Calculated properties

* Ag8B3C [Pm-3m]: HSE (remark: doubtful: it includes the strain energy of another functional's geometry) E_mix (ref. Ag2B and Ag2C, both Fm-3m) -5.830 meV/atom